{"formula": "ZrV₂Ga₄ (101)", "sg": "I4/mmm, tetragonal", "case": "terminated by 2 Ga over V", "xc": "r²SCAN", "perpendicular relaxation of the outermost gallium atoms away from the slab's central plane [Å]": 0.00}
{"formula": "C6H3B3F9K3", "sg": "P-1", "case": "(001) surface, ending in F over F and B", "xc": "r²SCAN+rVV10", "isotropic surface stress f (tensile positive) [N/m]": 0.2}